DFT results

near-interface N_O in an a-HfO$_{2}$/a-InGa$_{3}$Zn$_{2}$O$_{8}$ stack, site with 2 Ga and 1 In neighbors in amorphous InGa$_{3}$Zn$_{2}$O$_{8}$, 6.4 Å away from interface 1; HSE06 (remark: one site in one model; this method missed its lab check; includes rebonding); vertical defect level above the valence band edge of amorphous InGa$_{3}$Zn$_{2}$O$_{8}$, charge state 0 to -1: 2.96 eV; structural relaxation energy after vertical charging, q = 0 to q = -1: 1.21 eV; mass-weighted distortion ΔQ (0/-1): 14.8 amu^½ Å